Calculated properties

crystal  symmetry  system  method  remark  result
YPd2Sb  Fm-3m  -  HSE06 hybrid DFT  -  calculated band gap 0.00 eV
orthorhombic Nb2VReS8  Imm2  -  r2SCAN+D3(BJ)  -  mean atomic volume 18.3 A^3/atom
In3Al2P3As2  R3m  at 2 GPa  r2SCAN meta-GGA  doubtful  electron band mass 0.11 m₀
monoclinic Zr2SnSSe5  Cm  -  DFT-LDA  doubtful: it includes the strain energy of another functional's geometry  formation energy from the elements -0.99 eV per atom